First-principles data

We ran r²SCAN with HSE06 band edges on a substitutional Cl impurity at the O site (Cl_O) in P₄ON₆ (space group Pnnm) and found that its (+/0) defect level above the top of the valence band is 2.73 eV, its (+/0) defect level below the bottom of the conduction band is 3.29 eV, its (0/-) defect level above the top of the valence band is 2.92 eV and its (0/-) defect level below the bottom of the conduction band is 3.10 eV. When a substitutional N impurity at the O site (N_O) in Dy₂OS₂ (space group Pnma) is calculated with r²SCAN with HSE06 band edges (remark: 4f levels left out), the (0/-) defect level above the top of the valence band is 0.83 eV and the (0/-) defect level below the bottom of the conduction band is 2.30 eV. We ran DD-RSH-CAM on Cl vacancy in Cs2GeCl6 (space group Fm-3m) and found that its (+/0) defect level above the top of the valence band is 4.22 eV, its (+/0) defect level below the bottom of the conduction band is 1.28 eV, its (0/-) defect level above the top of the valence band is 4.52 eV and its (0/-) defect level below the bottom of the conduction band is 0.97 eV. We ran HSE06 on a H interstitial (Hᵢ) in LaAs₂P₃ (space group P2₁/m) and found that its (+/0) defect level above the top of the valence band is 0.07 eV and its (+/0) defect level below the bottom of the conduction band is 0.02 eV.